interstitial F beneath the Ni-terminated (100) surface of δ-Ni2Si, b < a < c setting, least strongly bound F of an adlayer of 9.6 nm⁻² (5/cell), others kept on the surface, lowest-energy subsurface site ≤ 2.15 Å deep
functional: RPBE on rescaled rev-vdW-DF2 geometries
remark: the same calculation in rev-vdW-DF2 missed its lab check on pure metals; the layer reconstructs the surface, and other reconstructions may be lower; a whole plane shifted sideways, so it may depend on the slab's size; reference state: metastable, as a structure with another adatom moved lies lower
energy difference ΔE with respect to F at the surface adsorption site: 2.57 eV

near-interface Ge vacancy in HfO2/Ge(001), 0.5 Å into the Ge from interface 1, the upper (001) face of Ge against HfO2, at a site bonded to 2 Ge + 2 O
functional: TASK
remark: one site in one model; one charge is only metastable; includes a wider rearrangement of the stack; the same calculation in HSE06 missed its lab check
defect level (0/-1) above E_V of germanium: 0.84 eV

Zn substituting for Al near the a-Al2O3/a-InGaZn4O7 interface, layer: amorphous Al2O3, distance from interface 2: 0.9 Å, bonded atoms: 5 O
functional: HISS
remark: one site in one model; involves a charge at which the stack's own anions bond to each other; not converged with the cell's size; the same calculation in HSE06 missed its lab check
effective correlation energy U (negative for negative-U behavior), charge state 0: 0.17 eV

tetragonal (P42/nmc) Hf0.5Zr0.5O2 with Si on 3.12% of the cation sites and Ce on 3.12% of the cation sites, stress-free, one quasi-random Hf15Zr15SiCeO64 cell
functional: r2SCAN+rVV10
remark: the tetragonal cell is distorted, and is tetragonal only on average
⟨Z*⟩ of Si: 3.84 e
⟨Z*⟩ of Hf: 5.28 e
⟨Z*⟩ of Zr: 5.38 e
⟨Z*⟩ of Ce: 5.30 e
⟨Z*⟩ of O: -2.64 e

RuAl [Pm-3m, #221], Rh impurity, element-rich limits at μ_i = μ_i(pure element) or where a vacancy formation energy reaches zero, other compounds neglected
functional: PBEsol on r2SCAN geometries
remark: the same calculation in r2SCAN missed its lab check
equilibrium E_a for Ru-vacancy-assisted diffusion from the ground-state site, Ru-rich: 4.08 eV
equilibrium E_a for Ru-vacancy-assisted diffusion from the ground-state site, Al-rich: 2.83 eV

clean Ge(100)-p(2×2) with buckled dimers, Cl atom (in Cl5Si2; bonded to Si; Cl-Si 2.07 Å; one of 4 alike) of reacted Si2Cl6 (split into Cl5Si2 (on Ge) and Cl (on Ge)), at a coverage of 0.78/nm²
functional: r2SCAN ΔSCF on r2SCAN+rVV10 geometries
remark: its lab check passed, but had no case like this; other products may be lower
BE(Cl 2p3/2) relative to E_vac of the surface prior to adsorption (single-line experimental calibration): 204.51 eV

Li-Y co-doped wurtzite ZnO with 8.33% Li and 8.33% Y on the cation sites, stress-free, Zn40Li4Y4O48 SQS supercell, one configuration
functional: PBEsol
remark: not checked against measurements
open-circuit LA velocity along c, v_L^D: 5.70 km s⁻¹

reaction Rh(acac)(cod)* + O* → Rh(CH3C(O)CHC(CH2)O)(cod)* + OH* on Rh(100), acac: acetylacetonate, cod: 1,5-cyclooctadiene
functional: rev-vdW-DF2
remark: this method puts whole depositions too far uphill; a bond is so stretched that an adsorbate may be little more than its pieces
reaction energy for separately adsorbed reactants and products: -0.33 eV

reaction Ni(tmeda)Cl2* → Ni(tmeda)Cl* + Cl* on Ni/Si-terminated NiSi(111) precovered with 3.9 I per nm², 1.54 nm² cell, tmeda: tetramethylethylenediamine
functional: harmonic transition-state theory on optB88-vdW//rev-vdW-DF2
remark: the same calculation in rev-vdW-DF2 missed its lab check on clean surfaces' barriers; any barrier to entering the layer is left out; may be too fast, as any rise to the separated fragments isn't counted
base-10 logarithm of the reaction probability per incident gas molecule at 300 °C, if not blocked by the layer: 0.0

an extra Ag atom in amorphous SiOₓ with x = 1.5, charge 0, mean over cells
functional: r2SCAN
remark: the glass is a bond-switching model
total spin moment at the transition state (TS) of the hop: 1 μ_B
d_NN(Ag) at the migration transition state: 2.51 angstrom
strain energy of the amorphous host at the migration saddle point: 0.90 eV

AbbA–CbbC-stacked antiparallel homobilayer of GaSe-type InTe, bottom-up stacking notation, uppercase anions
functional: rev-vdW-DF2
remark: not checked against measurements; sensitive to the choice of valence shells
E_rel vs. AbbA BaaB stacking: -11.97 meV per unit cell
vertical distance between the nearest atomic planes of adjacent layers: 3.143 angstrom

ZnSe (F-43m) with Cl on 3.12% of the Se sites (6.9×10²⁰ cm⁻³), periodic array of neutral dopants, at the undoped r2SCAN lattice, no spin-orbit coupling
functional: LAK on r2SCAN geometries
remark: not checked against measurements
free electrons per dopant: 1

C [Fd-3m, #227], Cu_i defect, charge state q = 0, spin S = 1/2, defect density 1×10²⁰ cm⁻³
functional: PBEsol (partly with r2SCAN force constants) + T-matrix and Boltzmann transport
remark: the same calculation in r2SCAN missed its lab check; leaves out scattering by the defect's spin or reorientation; rough, as its electronic state depends on the k-points; the force constants are rough
mean defect scattering rate of 4 THz phonons: 7.5 ns⁻¹
mean defect scattering rate of 6 THz phonons: 380 ns⁻¹
mean defect scattering rate of 8 THz phonons: 230 ns⁻¹
mean defect scattering rate of 12 THz phonons: 130 ns⁻¹
mean defect scattering rate of 16 THz phonons: 190 ns⁻¹
mean defect scattering rate of 24 THz phonons: 170 ns⁻¹

Pt(111)/monoclinic HfO2(010)/Pt(111) stack, added F atom (bonded to 2 Hf at 2.11 to 2.35 Å with an angle of 144°; 2.4 Å into the monoclinic HfO2(010) from the electrode's outer plane) at F on O's site (2.4 Å into the monoclinic HfO2(010) from the electrode's outer plane) in a stack
functional: PBEsol ΔSCF on r2SCAN geometries
remark: atoms' shifts narrowly missed their lab check; one small model of the interface; the oxide's binding energies are probably too high
F 1s BE (vs. E_F, calibrated to one measured line): 684.07 eV

amorphous oxide with a metal composition of In:Ga:Zn = 10:1:1, O atom (bonded to 3 In and 1 Ga; 3.84 Å from the defect) at interstitial H (charge -1; as a hydroxyl; nearest metals In at 2.7 Å, In at 2.8 Å, In at 2.8 Å, In at 3.0 Å and In at 3.0 Å)
functional: r2SCAN
remark: not checked against measurements; a learned potential made the glass; metals trap two of the electrons, and in HSE06 such forms are almost never as stable as charge +1; includes a lasting rearrangement of the glass; without the cell's charged background, about 0.2 eV higher per unit of positive charge; with the core hole its sign may differ
initial-state contribution to the O 1s binding energy shift from the average over O atoms in the defect-free film: 0.29 eV
defect-induced initial-state shift in the O 1s binding energy of the same atom: -0.01 eV

the reaction CHOH* → CH* + OH* on Hf/N-terminated HfN(100)
functional: r2SCAN+rVV10//rev-vdW-DF2
remark: the same calculation in rev-vdW-DF2 missed its lab check
barrier height from the adsorbed reactant to the transition state: 0.39 eV

first intermediate in the aqueous cleavage of the Si-O bond of SiF3-OTi(OH)3 (a cluster model of a silicate of Ti) by F⁻, 3 further explicit waters, etchant at 1 mol/L, associative path; at this point: adduct
functional: ωB97M-V/SMD//B3LYP-D4
Si(central)–O(leaving) Wiberg index: 0.72
IAO atomic charge at the Si centre: 2.04 e
IAO charge q(O) of the leaving atom: -0.91 e

breaking of the In-N bond in a cluster model of InN, InF2(H2O)-NHIn(OH)2(H2O), on reaction with F⁻ in the aqueous phase, 3 additional explicit H₂O, etchant at 1 mol L⁻¹, path starting with binding of the new group at the metal center
functional: LC-ωPBE-D3(BJ)/SMD//B3LYP-D4
remark: this method missed its lab check; the change with temperature is unreliable; the metal has fewer neighbors than in many solids, so may react far more easily than its film; the metal may hold too few waters; ωB97M-V's barriers on metals are below measured ones; forms with a further bridge, which can be much lower, were left out
log₁₀(k_TST/s⁻¹) per bond (80 °C, [etchant] = 1 M): 1.0

Co-atom interstitial in amorphous SiCN:H film material with hydrogen concentration of 21 at.%, defect charge +3, E_F at mid-gap, mean over cells (lowest-energy site in each)
functional: DD-PBE0 on r2SCAN geometries
remark: not checked against measurements; the glass is a bond-switching model; the guest binds to a flaw of the glass in some cells; the glass settled further in some cells
solution energy referenced to the isolated Co atom: 0.59 eV

gaseous ScH(vinyl)2, name: hydridodivinylscandium
functional: G0W0@ωB97X-D3(BJ)//ωB97X-D3(BJ)
remark: not checked against measurements
ionisation energy of occupied level 1, counted from the highest, degenerate levels grouped: 9.4 eV
ionisation energy of occupied level 2, counted from the highest, degenerate levels grouped: 9.5 eV
ionisation energy of occupied level 3, counted from the highest, degenerate levels grouped: 9.9 eV
ionisation energy of occupied level 4, counted from the highest, degenerate levels grouped: 10.6 eV
ionisation energy of occupied level 5, counted from the highest, degenerate levels grouped: 10.8 eV
ionisation energy of occupied level 6, counted from the highest, degenerate levels grouped: 14.1 eV

AlN, nearest-neighbor C_N–V_N pair, charge 0, Cs symmetry, atom: the defect's C, with 4 Al as neighbours
functional: HSE06 at r2SCAN's lattice
Einstein frequency along the stiffest axis (all other atoms fixed): 808 1/cm

α-cristobalite SiO2(101) surface with 4.9 single silanol groups per nm², O atom (in C3H8O3V; bonded to V; accepting an H bond from O) of the adsorbed product of the step O-VO(OiPr)2* + H2O → O-VO(OH)(OiPr)* + iPrOH (earlier: VO(OiPr)3 binds at O-H and loses OiPr as iPrOH), at a coverage of 0.61/nm²
functional: HSE06 ΔSCF on r2SCAN+rVV10 geometries
remark: not checked against measurements; the product may have lower forms
core-level O 1s binding-energy shift (relative to O bonded to V in gaseous VO(OiPr)3): 0.50 eV

reactant-side complex on the gas-phase abstraction pathway from Ta(CH3)3Cl2 + F to Ta(CH2)(CH3)2Cl2 + HF, doublet state
functional: ωB97M-V//ωB97X-D3(BJ)
remark: not checked against measurements
enthalpy relative to the separated reactants at 298 K: -307.9 kJ mol⁻¹

amorphous-phase Zr2Al2O7, one triplet O2 molecule, at one cell's bottleneck, in a ring of 4 Al, 3 Zr and 7 O atoms, centred 1.49 Å from the nearest atom of the undisturbed glass, closest contact O to Al 2.04 Å
functional: transition-state theory on r2SCAN+rVV10
remark: not checked against measurements; a learned potential made the glass; bonds of the glass change; the search can miss sites where the gas takes an electron or reacts; for the intact gas, which may also react with the glass; the gas is partly an ion, which semilocal DFT favours; a lower path may be missing; uncertain by an order of magnitude or more; a real film may be far more permeable
log_10 of the 25 °C dilute-gas permeability through that cell, expressed in mol s⁻¹ m⁻¹ Pa⁻¹: -89.9
log_10 of the 200 °C dilute-gas permeability through that cell, expressed in mol s⁻¹ m⁻¹ Pa⁻¹: -62.4
log_10 of the 400 °C dilute-gas permeability through that cell, expressed in mol s⁻¹ m⁻¹ Pa⁻¹: -48.5

InP(100)-(2×2), ending in P dimers with one H each, recoil ejection of H from the surface, PKA: outermost H with 1 H–P bond to the surface, E_PKA = 3.532 eV, direction: outward normal, cell: 1.39 nm², temperature: 0 K, one trajectory
functional: r2SCAN molecular dynamics
peak magnitude of the restoring force acting on the H recoil: 3.24 eV/Å
vertical rise Δz of H at maximum force: 0.53 angstrom
angle between the flight direction and the surface normal as the H comes clear: 17 deg
in-plane kinetic energy of H on leaving the surface: 0.02 eV
slab kinetic energy as the H atom clears the surface: 0.07 eV
max. displacement in the slab as the H gets clear: 0.08 angstrom

amorphous In-Ga-Zn oxide (In:Ga:Zn = 3:1:1), O atom (bonded to 4 In; 3.15 Å from the defect) at an O vacancy holding one H (charge -1; as H on metal; the missing O was bonded to 3 In and 1 Zn; nearest metals In at 2.0 Å, Zn at 2.2 Å, In at 2.3 Å, In at 2.3 Å and Ga at 3.0 Å)
functional: HSE06 on r2SCAN geometries
remark: such values missed their lab check; a learned potential made the glass; it may ionize in a larger cell; metals trap two of the electrons, and in HSE06 such forms are almost never as stable as charge +1; includes a lasting rearrangement of the glass
¹⁷O QCC (C_Q): -1.57 MHz

O-site Cl dopant in amorphous InGaZnO (In/Ga/Zn = 5/1/6), charge +1, as a chloride ion, with Cl bonded to Zn at 2.38 Å, Zn at 2.44 Å, Zn at 2.44 Å
functional: r2SCAN
remark: a learned potential made the glass
ω_max of the defect (harmonic, host fixed): 227 1/cm
net atomic charge of that Cl from Bader analysis: -0.65 e

Sc-W co-doped Pbcn ZrO2 (12.5 cat.% Sc, 6.25 cat.% W), stress-free, Zr26Sc4W2O64 SQS supercell, one configuration
functional: HSE06 on r2SCAN+rVV10 geometries
remark: not checked against measurements
energy relative to the polar o-phase (Pca2_1): 3.7 meV per formula unit

V_O + H near the interface of o-HfO2(100) on amorphous SiO2, d = 0.7 Å from interface 1, in the o-HfO2 region
functional: r2SCAN
remark: one site in one model; the defect moves or rebonds away from this site; the passivant doesn't stay bonded at the defect; its depth differs with its charge; not checked against measurements
H binding energy at fixed charge state q = +2 (free-atom reference, positive = bound): -0.03 eV
binding energy (positive if bound) relative to a free H atom (Fermi level at the VBM of orthorhombic HfO2): 4.87 eV
binding energy (positive if bound) relative to a free H atom (Fermi level at mid-gap of orthorhombic HfO2): 2.43 eV

bare wurtzite ZnO(10-10), ordered monolayer of the sulfonic acid C4H10O3S (R-SO3H → RSO3* + H*, R = butyl, H* on a surface anion), 2.98 molecules per nm², 1 per cell
functional: r2SCAN+rVV10 on rev-vdW-DF2 geometries
remark: this kind of calculation missed its lab check; such changes were mostly too negative
WF shift vs. uncoated substrate (flat-band vacuum-level step): 0.36 eV

beta-Ga2O3 [C2/m, #12], nearest-neighbor Ti_Ga–V_O pair, with the Ga site 6-coordinated by O (⟨d⟩ = 2.00 Å) and the O site 3-coordinated by Ga (⟨d⟩ = 1.87 Å), net spin moment 0 μ_B at q = +1, 1 μ_B at q = 0
functional: DD-r2SCAN
remark: the pair isn't bound at some charges; such barriers missed their lab check, and real ones can be far lower
Marcus electron-capture barrier, q = +1: 0.07 eV

ordered Hf0.5Zr0.5O2 [Pc, #7], Ag_Hf defect, net magnetization 1 μB (q = -2), 0 μB (q = -3)
functional: HSE06
remark: such energies were too low in their lab check
vertical emission energy for radiative capture of an electron by the defect in charge state -2: 1.75 eV
vertical optical ionization energy, electron to the conduction band, initial charge state -3: 3.89 eV